zinc-blende ZnSe (space group F-43m), interstitial O by DFT-r2SCAN -> distance from the O atom to its nearest neighbour, Se (charge +1) 1.77 Å